Simulation summary

Compound, Space group, Case, Functional, Density of electronic states g(E) within roughly 0.2 eV on either side of the Fermi level [states/eV per atom]
Al₃Cu₂ZnZr₂Sc, Amm2, -, r2SCAN+D3(BJ), 0.339
yttrium palladium antimonide (YPd₅Sb), P4/mmm, -, sX-LDA, 0.252
niobium tungsten boride (Nb₂WB₆), R-3m, same cell size and shape as Mo₂WB₆, DFT-r2SCAN, 0.381
Ti-Pt-Pd compound TiPtPd₂, Cmcm, -, DFT (LDA), 0.359